DFT results

Task: estimate the r²SCAN result for a random alloy of Nb0.25Mn0.75NiP (Pnma).
Answer: average magnitude of the local Mn spin moment (atomic spheres) 3.54 μ_B and average magnitude of the local Nb spin moment (atomic spheres) 0.05 μ_B